Formula	System	Functional	Remark	Isotropic hyperfine parameter a for ²⁷Al [MHz]	²⁷Al dipolar hyperfine coupling b (A_∥ = a_iso + 2b) [MHz]
corundum (alumina)	Ga(Al)-V(Al) associate, charge -2, spin 1/2, about C1 symmetry, nucleus: Al with 6 O at 1.86 to 1.94 Å, 1.89 Å from the atom with the most spin	HSE06	the isotropic part lacks core polarization	-19.7	1.10